crystal; symmetry; system; theory; remark; result
Ag₂Mn₂AsS₆; C2, #5; -; PBEsol; doubtful: the cells may differ in a second way, such as a distortion that only some of them made, so their differences needn't come from the stated change; "largest single-site spin moment (m_max) 2.586 Bohr magnetons; relative energy vs. the C2/m ordering with 67% heteroatomic pairs -14.12 meV atom⁻¹"
VNbI₆; P3̄1m, #162; uniaxial strain ε = +1.5% along [112̄0]; r2SCAN+D3(BJ); -; "largest single-site spin moment (m_max) 2.467 Bohr magnetons; elastic strain energy 0.422 meV atom⁻¹; uniaxial stress (+ tensile, − compressive) 0.303 GPa"
Mn₂Li₁₄O₉; P3̄, #147; -; SCAN+rVV10; -; largest single-site spin moment (m_max) 4.285 Bohr magnetons
Sr2Cu2Cr2TeS5; Pm; -; SCAN+rVV10; -; largest single-site spin moment (m_max) 3.055 Bohr magnetons